DFT results

CCSD(T)//PBE0-D3(BJ) gives the gas-phase reaction SiCl2(CH3)2 → SiCl(CH2)(CH3) + HCl (remark: not checked against measurements) a heat of reaction, ΔH, at 298 K of 326.5 kJ/mol.
HSE06-D3(BJ)//r2SCAN+rVV10 predicts that the reaction F* + MoOCl4 → MoOFCl4* (bound by one of its O in the place of that F) on non-crystalline Al2O3 with an areal fluorine density of 7.2 atoms nm⁻² (1.11 nm² cell) (remark: r2SCAN+rVV10 missed its lab check on barriers; one patch of a glass that a learned potential made; the slab has a lower form) has a transition-state energy relative to the separated reactants of -0.14 eV.
optB88-vdW//r2SCAN+rVV10 predicts that the reaction TiI4 → TiI3* + I* on bare (100) face of TiN (1.16 nm² cell) (remark: r2SCAN+rVV10 missed its lab check on barriers) has an activation barrier from the adsorbed state of 0.71 eV and a transition-state energy relative to the separated reactants of -3.30 eV.
HSE06 on r2SCAN+rVV10 geometries gives wurtzite ZnO with Mg on 16.7% of the cation sites ((0001) film at -1% biaxial strain, one quasi-random Zn40Mg8O48 cell) (remark: this method missed its lab check) a calculated energy band gap (counting any defect levels) of 2.95 eV.
r2SCAN meta-GGA gives the nitrogen-on-oxygen substitutional defect in amorphous indium-gallium-zinc oxide (In:Ga:Zn molar ratio of 2:1:2) (at an O site originally bonded to Ga at 1.90 Å, In at 2.04 Å, In at 2.11 Å) (remark: a learned potential made the glass; not checked against measurements, and a related check on crystals missed; one site in one model) a (+/-) thermodynamic transition level above the valence band edge of 0.36 eV.
r2SCAN+rVV10//rev-vdW-DF2 gives Ni(CH3NC(CH2)NCH3)* on Si-terminated NiSi2(111) (remark: the same calculation in rev-vdW-DF2 missed its lab check; some starts fell apart, so it may be short-lived) a formation energy relative to Ni(s), CH4(g), NH3(g) and H2(g) of 4.15 eV.
r2SCAN+rVV10 predicts that wurtzite-structure AlN containing 8.33 at.% zinc and 8.33 at.% titanium relative to total cations ((0001) film at +3% biaxial strain, one quasi-random Al40Zn4Ti4N48 cell) (remark: this method missed its lab check) has a kt² of 18.9 %.
RPBE//r2SCAN+rVV10 predicts that the reaction Cl(g) → Cl(surface) on bare Pd(110) following chlorine adsorption, 2.3 × 10¹⁴ cm⁻² Cl added (0.86 nm² cell) (remark: r2SCAN+rVV10 missed its lab check; its electronic state is in doubt; r2SCAN+rVV10's magnetism here may be an artefact) has an average reaction energy from zero to this coverage of -2.80 eV.